Computed values

tetragonal MnP2RuSr (#119) was studied in PBEsol (remark: not the ground state), where its density ρ equals 5.951 g/cc, its mean nearest-neighbour distance equals 2.460 angstrom, its a equals 3.938 angstrom, its unit cell dimension c equals 11.00 angstrom and its ⟨d_NN⟩ (Ru site, 4-fold coordination) equals 2.270 angstrom. Within r²SCAN, hexagonal LuN2Ta (#194) is found to have a density ρ of 13.80 g/cc, a mean nearest-neighbour distance of 2.249 angstrom, an a of 3.131 angstrom, a unit cell dimension c of 10.88 angstrom and a ⟨d_NN⟩ (Lu site, 6-fold coordination) of 2.289 angstrom. trigonal Hg3S2Te (#156) was studied in r²SCAN, where its density ρ equals 7.562 g/cc, its mean nearest-neighbour distance equals 2.603 angstrom, its a equals 4.340 angstrom, its unit cell dimension c equals 10.68 angstrom and its ⟨d_NN⟩ (Hg site, 4-fold coordination) equals 2.667 angstrom. Within PBEsol, tetragonal As3K (#140) is found to have a density ρ of 3.517 g/cc. cubic HfSi7 (#225) was studied in r²SCAN, where its density ρ equals 5.275 g/cc, its mean nearest-neighbour distance equals 2.753 angstrom, its a equals 7.788 angstrom and its ⟨d_NN⟩ (Si site, 12-fold coordination) equals 2.753 angstrom. Within r²SCAN, monoclinic MgMn3SSeTe2 (#6) (remark: not the ground state) is found to have a density ρ of 4.106 g/cc, a mean nearest-neighbour distance of 2.561 angstrom, an a of 7.416 angstrom, a unit-cell parameter b of 4.319 angstrom, a unit cell dimension c of 7.420 angstrom and a lattice angle β of the conventional cell of 109.1 degrees. Zr3W2 (I4/mmm) was studied in r²SCAN, where its density ρ equals 10.74 g/cc, its mean nearest-neighbour distance equals 2.852 angstrom, its a equals 3.390 angstrom, its unit cell dimension c equals 17.25 angstrom and its mean first-shell distance at the Zr site equals 3.141 angstrom. tetragonal Bi2In4PSb (#82) was studied in r²SCAN, where its density ρ equals 6.276 g/cc, its mean nearest-neighbour distance equals 2.704 angstrom, its a equals 6.499 angstrom, its unit cell dimension c equals 12.90 angstrom, its mean interatomic distance between antimony and its 4 nearest neighbouring atoms equals 2.831 angstrom and its mean interatomic distance between phosphorus and its 4 nearest neighbouring atoms equals 2.595 angstrom. rhombohedral Lu3S2 (#166) was studied in r²SCAN, where its density ρ equals 8.897 g/cc, its mean nearest-neighbour distance equals 2.694 angstrom, its a equals 3.701 angstrom, its unit cell dimension c equals 27.80 angstrom and its mean first-shell distance at the Lu site equals 2.702 angstrom. Within r²SCAN, cubic IrPZr (#216) is found to have a density ρ of 9.605 g/cc, a mean nearest-neighbour distance of 2.604 angstrom, an a of 6.013 angstrom and a ⟨d_NN⟩ (P site, 4-fold coordination) of 2.604 angstrom. hexagonal GeLaPt (#194) was studied in r²SCAN, where its density ρ equals 9.771 g/cc, its mean nearest-neighbour distance equals 2.762 angstrom, its a equals 4.332 angstrom, its unit cell dimension c equals 8.502 angstrom and its ⟨d_NN⟩ (Pt site, 3-fold coordination) equals 2.501 angstrom. NaSbO2 (C2/c) was studied in r²SCAN, where its density ρ equals 4.749 g/cc, its mean nearest-neighbour distance equals 2.055 angstrom, its a equals 7.512 angstrom, its unit-cell parameter b equals 7.595 angstrom, its unit cell dimension c equals 5.547 angstrom and its lattice angle β of the conventional cell equals 128.6 degrees. K6O2Te (P-31m) was studied in HSE06, where its density ρ equals 2.094 g/cc, its mean nearest-neighbour distance equals 2.707 angstrom, its a equals 7.037 angstrom, its unit cell dimension c equals 7.290 angstrom and its ⟨d_NN⟩ (Te site, 6-fold coordination) equals 3.540 angstrom. Within PBEsol, rhombohedral Li2NaSb (#160) is found to have a density ρ of 2.692 g/cc, a mean nearest-neighbour distance of 2.784 angstrom, an a of 4.703 angstrom, a unit cell dimension c of 15.33 angstrom and a ⟨d_NN⟩ (Sb site, 10-fold coordination) of 2.994 angstrom. tetragonal IrNb2Pt5 (#139) was studied in r²SCAN, where its density ρ equals 18.09 g/cc, its mean nearest-neighbour distance equals 2.784 angstrom, its a equals 5.567 angstrom, its unit cell dimension c equals 8.017 angstrom, its mean interatomic distance between iridium and its 12 nearest neighbouring atoms equals 2.801 angstrom and its mean interatomic distance between platinum and its 12 nearest neighbouring atoms equals 2.801 angstrom. Within r2SCAN+D3(BJ), monoclinic Hg6SSe5 (#5) is found to have a density ρ of 8.666 g/cc, a mean nearest-neighbour distance of 2.483 angstrom, an a of 20.84 angstrom, a unit-cell parameter b of 4.310 angstrom, a unit cell dimension c of 7.425 angstrom and a lattice angle β of the conventional cell of 110.5 degrees.